{"compound": "O vacancy in the vicinity of the a-SiO2/a-La2O3 interface", "system": "1.8 Å from interface 1 in a-La2O3, coordinated by 4 La", "method": "HISS", "remark": "one site in one model; the glass itself may hold the carrier; the defect moves or rebonds away from this site; not converged with the cell's size; a lower structure may be missing; the same calculation in HSE06 missed its lab check", "transition level above valence band of amorphous La2O3 (+2/0) [eV]": 4.88}